[r²SCAN+rVV10] BiSF (space group Pnma): volume = 18.7 Å³ per atom